1. Si0.5Ge0.5(100)-(2×1) with one Cl per dimer atom, etch step Cl2(g) → 2 Cl (together on the site's own Si), with the surface's Ge-Si (the named bond) and Si-Cl parted (the first reaction of Cl2 near the Si-Ge back bond of (*Ge)(*Si)SiCl2; once the site has reacted with 1 Cl2), 1.22 nm² supercell: HSE06-D3(BJ)//r²SCAN+rVV10 (remark: r2SCAN+rVV10 missed its lab check on barriers; a higher saddle may lie on the way; another bond may react more easily; includes the strain of a crowded layer; one random arrangement of the alloy) activation barrier relative to the adsorbed state 0.90 eV, energy of the TS referenced to the separated reactants 0.68 eV, reverse activation barrier, Ea,rev 2.84 eV, overall activation barrier (maximum energy increase from any state to a subsequent one) 0.90 eV
2. Si(001) 2x1 (rest of the surface covered with Cl), reaction BCl3(g) → BCl2* + Cl* (dissociative adsorption) at the two atoms of one dimer (bare Si and bare Si), cell area 2.36 nm²: RPBE//r²SCAN+rVV10 (remark: r2SCAN+rVV10 missed its lab check on barriers; a barrierless path may exist) energy barrier relative to the adsorbed reactants 0.48 eV, E(TS) − E(separated reactants) 0.67 eV, activation energy of the backward reaction 1.74 eV, overall Ea (max. rise from any state to a later state) 0.67 eV
3. a-SiO2 (4.1 OH/nm²), reaction CH3O3S* + H2 → MeSO3H + H* at a full inhibitor layer of methanesulfonic acid (bound by MeSO3H + OH* → CH3SO3* + H2O; 3.4 per nm²), surface cell area 1.45 nm²: r²SCAN+rVV10 (remark: this method missed its lab check on layers' densities and losses; one patch of a glass that a learned potential made; the slab has a lower form) activation energy from the adsorbed state 1.75 eV, transition-state energy referenced to the reactants at infinite separation 1.66 eV, ΔEr for forming the adsorbed products from the non-interacting reactants 0.58 eV, E(separated products) − E(separated reactants) 1.33 eV, product desorption energy 0.74 eV
4. Ge(100)-(2×1), with one H on each dimer atom, etch step (*Ge)2(*GeH)GeF + H2O(g) → (*Ge)2GeF(OH) + *GeH2 (H2O breaking the Ge-Ge dimer bond), 1.28 nm² cell: rev-vdW-DF2//r²SCAN+rVV10 (remark: r2SCAN+rVV10 missed its lab check on barriers) activation barrier relative to the adsorbed reactants 0.95 eV, ΔE‡ measured from the separated reactants 0.62 eV, reverse activation barrier 0.81 eV
5. a-Si3N4 with 4.3 NH2/nm² and 4.3 NH/nm², reaction OctPO3H2 → C8H18O3P* + H* (by O-H scission, opening one of the surface's Si-N bonds; OctPO3H2 = octylphosphonic acid), surface cell area 2.33 nm²: optB88-vdW//r²SCAN+rVV10 (remark: r2SCAN+rVV10 missed its lab check on barriers; a higher saddle may lie on the way; its edge-sharing tetrahedra may be unusually reactive; one patch of a glass that a learned potential made; the slab has a lower form) activation energy from the adsorbed state 0.08 eV, transition-state energy referenced to the reactants at infinite separation -1.94 eV, maximum activation energy from any minimum along the reaction path 0.18 eV
6. bare Co(0001), reaction H2 → H* + H*, 0.84 nm² cell: optB88-vdW//r²SCAN+rVV10 (remark: r2SCAN+rVV10 missed its lab check on barriers) activation energy from the adsorbed state 0.09 eV, transition-state energy referenced to the reactants at infinite separation -0.11 eV
7. amorphous Al2O3 with 7.2 OH per nm², reaction O-H* + MoCp2H2 → O-MoH2(C5H5)* + CpH (MoCp2H2 = bis(cyclopentadienyl)dihydridomolybdenum), 1.11 nm² cell: HSE06-D3(BJ)//r²SCAN+rVV10 (remark: r2SCAN+rVV10 missed its lab check on barriers; one patch of a glass that a learned potential made; the slab has a lower form) activation energy from the adsorbed state 1.88 eV, transition-state energy referenced to the reactants at infinite separation 0.65 eV
8. bare TiN(100), reaction Ru(tmm)(CO)3 → Ru(tmm)(CO)2* + CO* (Ru(tmm)(CO)3 = tricarbonyl(trimethylenemethane)ruthenium) at a full inhibitor layer of ethanol (bound by EtOH → C2H5O* + ½ H2; 6.7 per nm²), 1.78 nm² cell: optB88-vdW//r²SCAN+rVV10 (remark: not checked against measurements; its electronic state is in doubt) activation energy from the adsorbed state 2.37 eV
9. hydroxylated monoclinic HfO2(-111) surface with terminal and bridging OH densities of 2.3 and 2.3 nm⁻², respectively, reaction O-H* + SiMe3(NMe2) → O-SiMe3* + HNMe2 (first ligand exchange), 1.31 nm² supercell: rev-vdW-DF2//r²SCAN+rVV10 (remark: r2SCAN+rVV10 missed its lab check on barriers; other bonds change too; the barrier may be largely the molecule's release from another site) activation barrier relative to the adsorbed state 0.65 eV, apparent barrier referenced to separated reactants -0.33 eV, ΔE‡_rev (adsorbed products) 0.91 eV, overall reaction barrier, maximum energy rise from any state to a subsequent state, including product desorption 0.65 eV
10. amorphous Ta2O5 with 4.7 OH per nm², reaction O-H* + Si(nPr)(OMe)3 → O-Si(nPr)(OMe)2* + MeOH (Si(nPr)(OMe)3 = trimethoxy(propyl)silane), 1.27 nm² cell: HSE06-D3(BJ)//r²SCAN+rVV10 (remark: r2SCAN+rVV10 missed its lab check on barriers; one patch of a glass that a learned potential made; the saddle may be that of another motion; the slab has a lower form) activation energy from the adsorbed state 1.18 eV, transition-state energy referenced to the reactants at infinite separation -0.52 eV
11. fluorinated anatase TiO2(101) surface bearing 10.3 F per nm², ligand transfer F* + Si(CH3)4 → CH3* + SiF(CH3)3, which hands CH3 to a top Ti atom (originally bonded to 4 O and 2 F), 1.16 nm² supercell: rev-vdW-DF2//r²SCAN+rVV10 (remark: r2SCAN+rVV10 missed its lab check on barriers) activation barrier relative to the adsorbed state 2.00 eV, energy of the TS referenced to the separated reactants 1.71 eV, barrier for the reverse step, starting from the adsorbed products 1.64 eV, overall activation energy with desorption included, taken as the largest climb from any state to a later one 2.00 eV